Computed values

* anatase titanium(IV) oxide (space group #141), nickel at the titanium position, under the most favourable growth conditions for the dopant, Δμ_Ni = -1.38 eV and Δμ_Ti = -7.8 eV relative to the elemental phases: r²SCAN with HSE06 band edges (remark: not checked against measurements) formation energy with Fermi level in mid gap 1.92 eV
* ordered Ge₀.₂₅Si₀.₇₅ (space group #115), copper at the germanium position, ordered compound, μ_i set to the pure elements: rev-vdW-DF2 with HSE06 band edges (remark: not checked against measurements) formation energy with Fermi level in mid gap 1.91 eV, most stable charge with Fermi level in mid gap -1 e
* alpha-tin(II) oxide (space group #129), gold interstitial defect, atoms exchanged with reservoirs of the pure elements: HSE06 (remark: an unsure finite-size correction; a lower state may be missing; not checked against measurements) formation energy with Fermi level in mid gap 2.14 eV, most stable charge with Fermi level in mid gap 1 e, formation energy with Fermi level at valence band top (charge +1) 1.97 eV
* polar orthorhombic zirconium(IV) oxide, carbon interstitial defect, atoms exchanged with reservoirs of the pure elements: rev-vdW-DF2 with HSE06 band edges (remark: a lower state may be missing; not checked against measurements) formation energy with Fermi level in mid gap 4.86 eV, most stable charge with Fermi level in mid gap 2 e